DFT results

1. Ag3La2Pt2 in C2/m: r²SCAN mean atomic volume 22 Å^3/atom
2. Ca2Rh4InSb3 in P-4m2: r²SCAN Rh–Sb nearest-neighbor distance 2.54 Å, Rh–In nearest-neighbor distance 2.66 Å, Ca–Rh nearest-neighbor distance 3.33 Å
3. AlCuLa4 in P21/m: r²SCAN spectral reflectance R(λ) at 450 nm 60 %, spectral reflectance R(λ) at 550 nm 67 %, spectral reflectance R(λ) at 633 nm 66 %, spectral reflectance R(λ) at 650 nm 66 %
4. CsGeO3Rb in C2/m: r2SCAN with spin–orbit coupling spin-orbit-induced spin splitting in the valence band 0.00 meV, valence-band spin-splitting coefficient α 0.00 eV Å, magnitude of the conduction-band spin splitting 0.00 meV, spin-splitting coefficient α_CB 0.00 eV Å
5. ClKO2V in P21/m: HSE calculated lowest direct bandgap 3.65 eV
6. CeO12Tl2U3 in R-3m: r²SCAN Tl-site V_zz -5.10 ×10²¹ V/m², η_Q(Tl) 0.00, Ce-site V_zz 1.17 ×10²¹ V/m², η_Q(Ce) 0.00, U-site V_zz -26.5 ×10²¹ V/m², η_Q(U) 0.11
7. InRh5V4 in P4/mmm: r²SCAN maximum spin moment within an atomic sphere 1.06 μB
8. CoO6Pb2Pu in C2/m: r2SCAN+U energy above the convex hull 99 meV atom⁻¹, mass density 9.65 g/cm^3, formation enthalpy with spin-orbit coupling -1.877 eV/atom